Calculations on the vacancy-Nb pair (v_O–Nb_Hf) in m-HfO₂ (charge -3, spin 1, on the O site with 3 Hf at a mean 2.08 Å, about C1 symmetry, nucleus: O with 3 Hf at 2.04 to 2.24 Å and 1 Nb at 2.23 Å, 2.23 Å from the atom with the most spin) with r²SCAN on HSE06 geometries (remark: the ground state is unsure; in a test radical the isotropic part was over 25% off the all-electron value) yield a ¹⁷O isotropic hyperfine coupling constant of -3.41 MHz and an electron–nuclear dipolar coupling constant T for ¹⁷O (A∥ = A_iso + 2T) of -2.49 MHz.
With ωB97M-V//ωB97X-D3(BJ), we obtain for the gas-phase dissociation AsH(OiPr)2⁺ → AsH(OiPr)⁺ + OiPr (remark: not checked against measurements) a 0 K dissociation energy of 2.22 eV.